First-principles data

| Crystal | Symmetry | experimental value | Functional | Energy of formation [eV/atom] |
|---|---|---|---|---|
| WTe2 (tungsten ditelluride) | P-6m2, #187 | WTe2 (Pmn21): formation enthalpy = -38 kJ/mol (single crystal, 298.15 K, fluorine combustion calorimetry) | r2SCAN+rVV10 | -0.07 |
| CsK4GaO4 | Pbca | - | r²SCAN | -1.62 |
| Y3MgRu2 | P4/mmm, #123 | - | r²SCAN | -0.30 |
| Co2MnSe4 | C2/m, #12 | - | r²SCAN | -0.47 |